## In9AlGa2Te3Se9 [P31m]
PBE+D3(BJ) results
enthalpy of mixing ΔH_mix from the P3m1 end members In3GaTeSe3 and In3AlTeSe3: -0.559 meV/atom

## wurtzite AlN [P63mc], (11-20) surface, 9.4 Å film
r2SCAN results
electron affinity: 2.53 eV
experimental value: AlN (P63mc): electron affinity = 1.9 eV

## ordered Ge0.5Si0.5O2(110) [C2221], 10.2-Å-thick slab
HSE06@PBE results
computed direct band gap: 5.945 eV

## zinc-blende Sn0.5Ge0.5(110), 10.8-Å-thick slab passivated with hydrogen
PBE+D3 results
remark: doubtful: it includes the strain energy of another functional's geometry
excess energy per unit surface area vs. the bulk and free H2 molecules: 0.504 J/m^2

## Co3NiSi8 [I4/mmm], neutral Ni interstitial, supercell of 24 atoms
LDA results
DOS within ~0.4 eV of E_F: 0.223 states/eV per atom

## potassium aurate (KAuO2) [P21/c]
WC results
computed band-gap energy: 0.90 eV

## ordered Li9Si2.5Ge1.5 [P3m1]
PBE results
DOS within ~0.4 eV of E_F: 0.202 states/eV per atom
enthalpy of mixing ΔH_mix from the P63/mmc end members Li9Ge4 and Li9Si4: 3.235 meV/atom

## PbGe [F-43m], Al dopant on a Pb site, 12.5% Al doping
PBEsol results
lattice parameter a: 6.226 Å
average distance from the dopant site to its 4 nearest neighbors: 2.528 Å
per-atom volume change ΔV/V_0: -3.906 %

## Pb4CdTe5(110) [I4/m], 7.1-Å-thick slab
HSE06 results
electron affinity: 3.24 eV

## PtNiGeSi [P4mm], (110) surface, 4.7 Å film
PBEsol results
γ_surf: 0.92 J/m^2

## 1T-HfSe2 [P-3m1]
r2SCAN results
remark: doubtful: it includes the strain energy of another functional's geometry
E_form: -1.55 eV per atom

## RuIrGe2(010) [Pmn21], 11.8-Å-thick slab
PBEsol results
γ_surf: 2.43 J/m^2